Simulation summary

1. ordered Cd₀.₂₅Zn₀.₇₅S (I4̄2m): r²SCAN modulus of rigidity (G) 29 GPa, Young's modulus (Y) 78 GPa